Computed values

According to r2SCAN, Ca2Co3O8 (R-3m) has an elongation ratio of the Wulff shape of 1.02, a flatness of the minimum-surface-energy crystal shape of 1, an average surface energy of the equilibrium crystal shape of 1.121 J/m², an E_f of a 5 nm nanoparticle of -1.722 eV atom⁻¹ and a sphericity of the Wulff shape of 0.95.
According to r2SCAN+rVV10, Er5GaS4 (I4/m) has an elongation ratio of the Wulff shape of 1.03, a flatness of the minimum-surface-energy crystal shape of 1, an average surface energy of the equilibrium crystal shape of 0.99 J/m², an E_f of a 5 nm nanoparticle of -1.827 eV atom⁻¹ and a sphericity of the Wulff shape of 0.84.